First-principles data

crystal	system	method	remark	result
polar o-phase (Pca21) ZrO2 (101) film with 8 layers of metal ions and vacuum on both sides	polar axis along c, 3 H2O adsorbed on each surface and 1 H⁺ transferred from the positive to the negative surface per 37 Å² cell	LDA on r²SCAN+rVV10 geometries	not checked against measurements	surface energy (mean of both faces, relative to the crystal and free H2O at 0 K) -0.44 J/m2; energy relative to the bulk monoclinic (P21/c) phase and free H2O at 0 K -86.9 meV per cation; energy of the crystal that it was cut from relative to the bulk monoclinic (P21/c) phase 40.1 meV per cation; energy change from the bare film (per cell, taking up H2O, negative if favorable) -11.395 eV
T-phase (P42/nmc) HfO2 (101) film with 5 layers of metal ions and vacuum on both sides	top and bottom surfaces each with 1 × (3 O removed, 2 N put in their place) per 45 Å² in-plane cell, indices in the 3.6 × 3.6 × 5.2 Å basis	r²SCAN on r²SCAN+rVV10 geometries	not checked against measurements; it may have no barrier to the lower form; only metastable	surface energy (mean of both faces, relative to the crystal and free NH3 and H2O at 0 K) 3.15 J/m2; energy relative to the bulk monoclinic (P21/c) phase and free NH3 and H2O at 0 K 1027.4 meV per cation; energy change from the bare film (per 3 O replaced by 2 N, taking up NH3 and giving off H2O, negative if favorable) 5.127 eV; magnitude of the difference between its faces' vacuum levels 0.00 eV
polar o-phase (Pca21) Hf0.5Zr0.5O2 (101) film with 6 layers of metal ions and vacuum on both sides	polarization along c, alternating Hf and Zr planes, 1 F⁻ adsorbed on the positive surface and as many O replaced by F on the negative surface per 37 Å² cell	HSE06 on r²SCAN+rVV10 geometries	not checked against measurements	surface energy (mean of both faces, relative to the crystal and free HF and H2O at 0 K) 0.93 J/m2; energy relative to the bulk monoclinic (P21/c) phase and free HF and H2O at 0 K 421.6 meV per cation; energy of the crystal that it was cut from relative to the bulk monoclinic (P21/c) phase 66.5 meV per cation; energy change from the bare film (per pair of charges put on the faces, taking up HF and giving off H2O, negative if favorable) -3.559 eV; vacuum level at the polarization's positive face minus that at its negative face -0.29 eV; change in ionisation energy from the bare film (from the bulk band edge, mean of both faces) 0.44 eV